DFT results

HfZrCN (R3m, No. 160), neutral H$_{\mathrm{i}}$ center, 28-atom supercell
functional: GGA-PBE
density of states within about 0.4 eV of the Fermi level: 0.230 states/eV per atom

Pd$_2$GeSi (Pm, No. 6)
functional: r²SCAN
density of states within about 0.4 eV of the Fermi level: 0.260 states/eV per atom

Si$_5$C$_3$Ge$_2$ (I$\bar{4}$m2, No. 119)
functional: DFT-LDA
density of states within about 0.4 eV of the Fermi level: 0.163 states/eV per atom

Si6CSn5 (Cm)
functional: r²SCAN
density of states within about 0.4 eV of the Fermi level: 0.356 states/eV per atom

TaSnS$_2$Se$_2$ (P3m1, No. 156)
functional: LDA (VWN)
density of states within about 0.4 eV of the Fermi level: 0.318 states/eV per atom

Si$_2$CGe (R3m, No. 160)
functional: GFN1-xTB (tight binding)
density of states within about 0.4 eV of the Fermi level: 0.163 states/eV per atom

Zr$_8$C$_3$N$_5$ (Cm, No. 8), B$_{\mathrm{C}}$ center (site 2 of 3), substitution level 1/9
functional: r²SCAN
density of states within about 0.4 eV of the Fermi level: 0.270 states/eV per atom

WN (P6$_3$mc, No. 186), (10$\bar{1}$0) surface, 10.1-Å-thick slab
functional: GGA-PBE
density of states within about 0.4 eV of the Fermi level: 0.617 states/eV per atom